First-principles data

Within r2SCAN+rVV10, an isolated Si adatom on NH-terminated TiN(111) (1 ML NH on the sites of the next N layer) (remark: an idealized termination) is found to have a nearest-neighbor N distance at the lowest-energy site of 1.85 angstrom, an adsorption height at the most stable site, measured from the clean surface's topmost atom of 0.11 angstrom, a net atomic charge from Bader analysis at the most stable site of 1.72 e and a magnitude of the adatom's Hirshfeld magnetic moment (spin only) at the lowest-energy site of 0.00 μB.

an isolated Ta adatom on the clean (001) surface of tetragonal β-Mo₂N-type W₂N was studied in rev-vdW-DF2 (remark: the surface is metastable, as it has a lower form), where its adatom–N bond length (shortest) at the lowest-barrier diffusion transition state equals 2.42 angstrom, its elevation above the unadsorbed surface's outermost atom at the activated state of the easiest hop equals 1.62 angstrom, its Bader charge at the transition state for the most favourable hop equals 0.41 e and its magnitude of the Hirshfeld atomic spin population N↑ − N↓ of the adatom at the easiest hop's saddle point equals 0.00 μB.

Within rev-vdW-DF2, an isolated Ta adatom on clean β-Mo₂N(001) is found to have an adatom–N bond length (shortest) at the lowest-barrier diffusion transition state of 2.33 angstrom, an elevation above the unadsorbed surface's outermost atom at the activated state of the easiest hop of 1.47 angstrom, a Bader charge at the transition state for the most favourable hop of 0.44 e and a magnitude of the Hirshfeld atomic spin population N↑ − N↓ of the adatom at the easiest hop's saddle point of 0.00 μB.

a single Ru adatom on monolayer h-BN was studied in r2SCAN+rVV10, where its adatom–N bond length (shortest) at the lowest-barrier diffusion transition state equals 2.17 angstrom, its elevation above the unadsorbed surface's outermost atom at the activated state of the easiest hop equals 2.02 angstrom, its Bader charge at the transition state for the most favourable hop equals 0.18 e and its magnitude of the Hirshfeld atomic spin population N↑ − N↓ of the adatom at the easiest hop's saddle point equals 1.86 μB.

Within r2SCAN+rVV10, an individual W atom on an uncovered GaN(10-10) substrate (remark: a lower site may have been missed; functionals disagree on its spin) is found to have an adatom–N bond length (shortest) at the lowest-barrier diffusion transition state of 1.89 angstrom, an elevation above the unadsorbed surface's outermost atom at the activated state of the easiest hop of 1.47 angstrom, a Bader charge at the transition state for the most favourable hop of 0.76 e and a magnitude of the Hirshfeld atomic spin population N↑ − N↓ of the adatom at the easiest hop's saddle point of 3.06 μB.

Within r2SCAN+rVV10, a single Cu adatom on bare ZrN(100) (remark: the program warned about an electronic state) is found to have an adatom–N bond length (shortest) at the lowest-barrier diffusion transition state of 2.52 angstrom, an elevation above the unadsorbed surface's outermost atom at the activated state of the easiest hop of 2.15 angstrom, a Bader charge at the transition state for the most favourable hop of -0.55 e and a magnitude of the Hirshfeld atomic spin population N↑ − N↓ of the adatom at the easiest hop's saddle point of 0.00 μB.

Within r2SCAN+rVV10, an isolated H adatom on clean β-Si₃N₄(0001) (remark: the surface is metastable, as it has a lower form) is found to have an adatom–N bond length (shortest) at the lowest-barrier diffusion transition state of 1.52 angstrom, an elevation above the unadsorbed surface's outermost atom at the activated state of the easiest hop of 0.58 angstrom, a Bader charge at the transition state for the most favourable hop of -0.18 e and a magnitude of the Hirshfeld atomic spin population N↑ − N↓ of the adatom at the easiest hop's saddle point of 0.10 μB.

Within r2SCAN+rVV10, an individual Pt atom on an uncovered AlN(10-10) substrate is found to have a nearest-neighbor N distance at the lowest-energy site of 1.98 angstrom, an adsorption height at the most stable site, measured from the clean surface's topmost atom of 1.61 angstrom, a net atomic charge from Bader analysis at the most stable site of -0.45 e and a magnitude of the adatom's Hirshfeld magnetic moment (spin only) at the lowest-energy site of 0.00 μB.

a single Ni adatom on θ-TaN(0001), with a full layer of NH in the places of the next N was studied in rev-vdW-DF2 (remark: an idealized termination), where its adatom–N bond length (shortest) at the lowest-barrier diffusion transition state equals 1.97 angstrom, its elevation above the unadsorbed surface's outermost atom at the activated state of the easiest hop equals 0.19 angstrom, its Bader charge at the transition state for the most favourable hop equals 0.46 e and its magnitude of the Hirshfeld atomic spin population N↑ − N↓ of the adatom at the easiest hop's saddle point equals 0.83 μB.